beta-Ga2O3 [C2/m], Ti on Ga's site next to a vacancy of Ga, charge +1, spin 1/2, on the Ga site with 4 O at a mean 1.84 Å and the Ga site with 4 O at a mean 1.84 Å, about C2 symmetry, nucleus: Ti with 6 O at 1.86 to 2.05 Å, part of the defect, 3.67 Å from the atom with the most spin; r2SCAN on HSE06 geometries (remark: transition-metal guests' couplings missed their lab check; the ground state is unsure; may be spin-contaminated; in a test radical the isotropic part was over 25% off the all-electron value); isotropic ⁴⁷Ti hyperfine coupling a: -5.01 MHz; axial ⁴⁷Ti hyperfine coupling b (A∥ = a + 2b): 0.30 MHz
clean Ir(111) surface, band of the antisymmetric C-H stretch of CH2 bonded to C and Ir (one mode per cell) at the reacting site after the step ZnEt* → Zn* + Et* (earlier: ZnEt2 dissociates at its bond to Et), in-plane cell area of 1.0 nm²; rev-vdW-DF2 (remark: such values missed their lab check in r2SCAN+rVV10; the product may have lower forms); harmonic wavenumber: 2973 cm-1
Si- and Sn-codoped o-HfO2 (Pca2₁), Si at 6.25% and Sn at 6.25% of the cation sublattice, σ = 0, Hf28Si2Sn2O64 SQS (one configuration), homogeneous P reversal through Pbcm, O anions traversing the metal planes; PBEsol (remark: not checked against measurements; the polar phase is strongly distorted); switching barrier: 177.1 meV per formula unit; energy of the reversed state relative to the start, with the dopants left in place: 1.6 meV per formula unit; spontaneous polarization (half the charge switched along c): 86.7 μC/cm²
isolated Y atom on substrate-free 1T-HfSe2 single layer with a cross-layer Se vacancy pair on nearest-neighbour top and bottom sites, relaxed adsorption geometry; r2SCAN+rVV10 (remark: the spin state depends on the k-mesh); Hirshfeld moment of Y: 0.23 μB; net spin moment: 1 μB
clean (10-10) surface of AlN, surface Al atom (bonded to 3 N, and to I of the adsorbate; level with the adsorbate-free surface's top heavy atom) beside reacted SiH2I2 (split into H2ISi (on Al and N) and I (on Al)), surface concentration Γ = 1.08 nm⁻²; r2SCAN ΔSCF on r2SCAN+rVV10 geometries (remark: its lab check passed, but had no case like this; its calibration, in a metal, may not carry over; other products may be lower); core-level Al 2p3/2 binding energy (from the vacuum level of the adsorbate-free surface, calibrated to one measured line): 78.72 eV
S substituting for Al at the coincidence interface of RuAl(110) with O-terminated α-quartz SiO2(0001), one solute atom per 1.26 nm², matched at 10:6 surface cells, rotated by 0°, SiO2 strained by 1.1% and -1%; RPBE (remark: not checked against measurements; an idealized interface, with no sites tried inside the SiO2; the partner has distorted; the host has moments that may be an artifact; the interface was relaxed in a higher electronic state; the solute relaxes over 1 Å off that site); segregation energy from a substitutional site in bulk RuAl (negative if bound) (most stable site): -1.55 eV
the gas-phase dissociation MgCp(OSiMe3) → Mg(OSiMe3) + Cp; r2SCAN-D4//ωB97X-D3(BJ) (remark: not checked against measurements); bond dissociation energy at 0 K: 3.40 eV
dissociation of adsorbed Si2H6 into adsorbed SiH3SiH2 and H on Si-precovered Mo(321) (5.4 Si atoms per nm²), in-plane cell area 1.11 nm²; r2SCAN+rVV10//rev-vdW-DF2 (remark: the same calculation in rev-vdW-DF2 missed its lab check on clean surfaces' barriers; an adsorbate has partly split; it may split as it lands); activation barrier from the adsorbed reactant: 0.18 eV
YF3(010), reaction YBr* + F* + HBr(g) → YBr2* + HF(g) at a top Y atom (originally bonded to 8 F), surface area of 1.66 nm² per cell; r2SCAN+rVV10 (remark: not checked against measurements); reaction energy of the ligand's uptake: 0.06 eV
amorphous Ga-Zn-O with Ga:Zn = 1:5, Zn atom (bonded to 4 O; 2.53 Å from the defect) at an O vacancy (charge +2; the missing O was bonded to 4 Zn; nearest metals Zn at 2.1 Å, Zn at 2.4 Å, Zn at 2.5 Å, Zn at 2.5 Å and Zn at 3.0 Å); r2SCAN (remark: not checked against measurements; a learned potential made the glass; without the cell's charged background, about 0.2 eV higher per unit of positive charge; with the core hole its sign may differ); initial-state Zn 1s binding-energy shift (relative to its element's mean in the defect-free film): 0.57 eV; initial-state Zn 1s binding-energy shift (relative to the same atom without the defect): 0.64 eV
a-InGaZnO (In:Ga:Zn = 2:1:2), O atom (of a hydroxyl; neighbours Zn at 1.96 Å (which has 4 O), Zn at 2.01 Å (4 O), In at 2.28 Å (6 O); H at 0.981 Å; 0.98 Å from the defect) at interstitial H (charge +1; as a hydroxyl; nearest metals Zn at 2.5 Å, Zn at 2.5 Å, Ga at 2.5 Å, In at 2.7 Å and In at 3.2 Å); r2SCAN with half a core hole (remark: such values missed their lab check; a learned potential made the glass); shift of the onset of the O K-edge absorption (relative to the same atom without the defect): 2.91 eV; shift of the centroid of the O K-edge absorption (relative to the same atom without the defect): 1.32 eV
polar orthorhombic hafnium(IV) oxide [Pca2_1], substitutional nitrogen impurity at the oxygen site, O site surrounded by 3 Hf atoms averaging 2.10 Å away, m_tot(q = 0) = 1 μB, m_tot(q = -1) = 0 μB, q = -1 not in its ground-state configuration; HISS (remark: such barriers missed their lab check, and real ones can be far lower); classical capture barrier from the configuration-coordinate curves (electron capture at charge 0): 1.47 eV; Marcus capture barrier (electron capture at charge 0): 1.30 eV; classical capture barrier from the configuration-coordinate curves (hole capture at charge -1): 0.60 eV; Marcus capture barrier (hole capture at charge -1): 0.56 eV
diamond cubic elemental silicon [Fd-3m], gold substitutional next to an indium substitutional, charge +1, spin 1/2, about Cs symmetry, nucleus: Si with 4 Si at 2.35 to 2.36 Å, 3.76 Å from the atom with the most spin; r2SCAN on HSE06 geometries; net spin on the atom (in its Voronoi cell): 0.021 electrons
Nb4N3 [I4/mmm], hafnium diffusion by exchange with a vacancy, substitutional on the Nb site, paired with V_Nb; PBEsol on r2SCAN geometries (remark: the same calculation in r2SCAN missed its lab check); activation energy of diffusion at a fixed vacancy concentration: 3.82 eV
glassy GeO2, reaction Ge-O + CH3OH → Ge-OCH3 + H-O of one molecule with one Ge-O bond, attack at the Ge of one GeO4 unit, 1.76 Å bond taken as typical, leaving O shared by 2 Ge with a bridging angle of 126°; r2SCAN+rVV10 (remark: this method missed its lab check on reaction energies; a learned potential made the glass; the attacked bond doesn't fully break); free energy of reaction (each gas at 1 bar, 25 °C): 0.86 eV; free energy of reaction (each gas at 1 bar, 400 °C): 1.58 eV; free energy of reaction (each gas at 1 bar, 900 °C): 2.49 eV
CuAu-I ordered In0.5Ga0.5As, substitutional scandium impurity at the gallium site, ordered phase of the alloy, minimum-energy defect configuration at each q; HSE06 (remark: not checked against measurements); relaxation volume (charge 0): 11.4 Å³; slope of the formation energy with tensile biaxial strain in the (001) plane (charge 0): -73 meV/%; slope of the formation energy with tensile strain under uniaxial stress along [100] of the tetragonal cell (charge 0): -36 meV/%